Computed values

According to SCAN, hexagonal YAuO₂ [#194] (uniaxial [112̄0] strain of +1.5%) has a mean atomic volume of 16.5 Å³ per atom.
According to GGA-PBEsol, VCuCd2 [P4/mmm] has a mean atomic volume of 16.6 Å³ per atom.
At the GGA-PBEsol level, rhombohedral TiMoSi₆C₈ [#160] (under 15 GPa) shows a mean atomic volume of 10.3 Å³ per atom.
At the PET-OMat-S (machine-learned potential) level, Ba2PbS3 [P-3m1] (P3m1 order with 17% unlike pairs) shows a mean atomic volume of 31.4 Å³ per atom.
At the PET-OMat-S (machine-learned potential) level, monoclinic ZrTi₂NiSi₄ [#6] shows a mean atomic volume of 15.7 Å³ per atom.
At the r²SCAN+D3(BJ) level, cubic krypton (Kr) [#225] (under 3 GPa) shows a mean atomic volume of 33.8 Å³ per atom.
According to HSE12s, monoclinic Ti₃B₂O [#12] has a mean atomic volume of 10.6 Å³ per atom.
At the rev-vdW-DF2 level, monoclinic CuPbS₃ [#11] (remark: doubtful: the cell's symmetry or starting geometry may have kept it from a lower structure) shows a mean atomic volume of 24.5 Å³ per atom.